First-principles data

- argutite (GeO2), point defect Fe(Ge), M_tot = 4 μ_B at q = 0, M_tot = 5 μ_B at q = -1, metastable state at q = 0: HSE06 + one-dimensional multiphonon theory (remark: from an extrapolated curve; other routes probably dominate; such values missed their lab check badly, and real capture can be far faster) hole capture cross-section σ_p at 300 K via direct multiphonon emission, defect charge q = -1 before capture 3.7e-21 cm², hole capture cross-section σ_p at 150 K via direct multiphonon emission, defect charge q = -1 before capture 7.6e-21 cm², hole capture cross-section σ_p at 450 K via direct multiphonon emission, defect charge q = -1 before capture 2.3e-21 cm², direct multiphonon hole capture coefficient at 300 K for the defect in charge state -1 3.8e-14 cm³/s, activation energy of the hole capture cross section near 300 K for charge state -1 -0.03 eV
- monoclinic HfO2 (P21/c), Si on Hf's site next to interstitial H, net spin 1 μB at charge 0 and 0 μB at charge -1: DD-r2SCAN + one-dimensional multiphonon theory with HSE06 coupling (remark: one charge is never the lowest (negative U); one vibration describes it poorly; such values missed their lab check badly, and real capture can be far faster) direct non-radiative multiphonon capture cross-section for electrons at 300 K, defect initially in charge state 0 5.8e-17 cm²
- zinc blende ZnS (F-43m, cubic), point defect Cu(Zn), M_tot = 1 μ_B at q = 0, M_tot = 0 μ_B at q = -1: HSE06 + one-dimensional multiphonon theory (remark: from an extrapolated curve; other routes probably dominate; such values missed their lab check badly, and real capture can be far faster) hole capture cross-section σ_p at 300 K via direct multiphonon emission, defect charge q = -1 before capture 7.5e-21 cm², hole capture cross-section σ_p at 150 K via direct multiphonon emission, defect charge q = -1 before capture 1.2e-22 cm², hole capture cross-section σ_p at 450 K via direct multiphonon emission, defect charge q = -1 before capture 1.9e-19 cm², direct multiphonon hole capture coefficient at 300 K for the defect in charge state -1 8.5e-14 cm³/s, activation energy of the hole capture cross section near 300 K for charge state -1 0.20 eV
- β-Si3N4, C(Si)-C(Si) complex, M_tot = 1 μ_B at q = -1, M_tot = 0 μ_B at q = -2, metastable state at q = -1: DD-r2SCAN + one-dimensional multiphonon theory with HSE06 coupling (remark: one charge is never the lowest (negative U); from an extrapolated curve; such values missed their lab check badly, and real capture can be far faster) hole capture cross-section σ_p at 300 K via direct multiphonon emission, defect charge q = -2 before capture 4.9e-15 cm²
- alpha-Al2O3, V(O)-F(O) complex, M_tot = 0 μ_B at q = +3, M_tot = 1 μ_B at q = +2, metastable state at q = +2: HISS + one-dimensional multiphonon theory with HSE06 coupling (remark: the pair isn't bound at some charges; from an extrapolated curve; other routes probably dominate; such values missed their lab check badly, and real capture can be far faster) direct non-radiative multiphonon capture cross-section for electrons at 300 K, defect initially in charge state +3 2e-24 cm²
- h-BN, point defect V(B), M_tot = 1 μ_B at q = 0, M_tot = 2 μ_B at q = -1: r2SCAN + one-dimensional multiphonon theory with HSE06 coupling (remark: may be a broken-symmetry spin state; other routes probably dominate; such values missed their lab check badly, and real capture can be far faster) hole capture cross-section σ_p at 300 K via direct multiphonon emission, defect charge q = -1 before capture 5.1e-19 cm²
- wurtzite GaN (P63mc, hexagonal), H(i)-Sn(Ga) complex, M_tot = 1 μ_B at q = +1, M_tot = 0 μ_B at q = 0, metastable state at q = +1: HSE06 + one-dimensional multiphonon theory (remark: one charge is never the lowest (negative U); from an extrapolated curve; other routes probably dominate; such values missed their lab check badly, and real capture can be far faster) direct non-radiative multiphonon capture cross-section for electrons at 300 K, defect initially in charge state +1 3.6e-15 cm², direct non-radiative multiphonon capture cross-section for electrons at 150 K, defect initially in charge state +1 2.1e-15 cm², direct non-radiative multiphonon capture cross-section for electrons at 450 K, defect initially in charge state +1 6.4e-15 cm², direct multiphonon electron capture coefficient at 300 K for the defect in charge state +1 9.3e-08 cm³/s, E_a of the electron capture cross section around 300 K, defect initially in charge state +1 0.03 eV
- zinc blende GaAs, point defect Sb(Ga), M_tot = 0 μ_B at q = +2, M_tot = 1 μ_B at q = +1: HSE06 + one-dimensional multiphonon theory (remark: other routes probably dominate; such values missed their lab check badly, and real capture can be far faster) hole capture cross-section σ_p at 300 K via direct multiphonon emission, defect charge q = +1 before capture 7e-24 cm², hole capture cross-section σ_p at 450 K via direct multiphonon emission, defect charge q = +1 before capture 4.4e-22 cm², direct multiphonon hole capture coefficient at 300 K for the defect in charge state +1 1.1e-16 cm³/s, activation energy of the hole capture cross section near 300 K for charge state +1 0.27 eV
- c-Si, Sb(Si)-Bi(Si) complex, M_tot = 1 μ_B at q = +1, M_tot = 0 μ_B at q = 0: r2SCAN + one-dimensional multiphonon theory with HSE06 coupling (remark: it has rearranged away from the named sites; the pair isn't bound at some charges; one vibration describes it poorly; from an extrapolated curve; near or past the s-wave limit, so it only shows fast capture; such values missed their lab check badly, and real capture can be far faster) direct non-radiative multiphonon capture cross-section for electrons at 300 K, defect initially in charge state +1 4.1e-12 cm²
- rhombohedral perovskite LaAlO3, point defect Cu(Al), M_tot = 1 μ_B at q = -1, M_tot = 0 μ_B at q = -2: HSE06 + one-dimensional multiphonon theory (remark: such values missed their lab check badly, and real capture can be far faster) direct non-radiative multiphonon capture cross-section for electrons at 300 K, defect initially in charge state -1 9.8e-17 cm², direct non-radiative multiphonon capture cross-section for electrons at 150 K, defect initially in charge state -1 7e-17 cm², direct non-radiative multiphonon capture cross-section for electrons at 450 K, defect initially in charge state -1 1e-16 cm², direct multiphonon electron capture coefficient at 300 K for the defect in charge state -1 1.5e-09 cm³/s, E_a of the electron capture cross section around 300 K, defect initially in charge state -1 0.01 eV
- 4H-SiC (P63mc), Cl on C's site next to interstitial F, on the hexagonal site of C, net spin 0 μB at charge 0 and 1 μB at charge -1, in a metastable form at charge 0: HISS + one-dimensional multiphonon theory with HSE06 coupling (remark: a lower electronic state was found; such values missed their lab check badly, and real capture can be far faster) direct non-radiative multiphonon capture cross-section for electrons at 300 K, defect initially in charge state 0 1.1e-15 cm²
- zircon (ZrSiO4), point defect F(O), M_tot = 1 μ_B at q = 0, M_tot = 0 μ_B at q = -1, metastable state at q = 0: HISS + one-dimensional multiphonon theory with HSE06 coupling (remark: one charge is never the lowest (negative U); near or past the s-wave limit, so it only shows fast capture; such values missed their lab check badly, and real capture can be far faster) direct non-radiative multiphonon capture cross-section for electrons at 300 K, defect initially in charge state 0 2.1e-14 cm²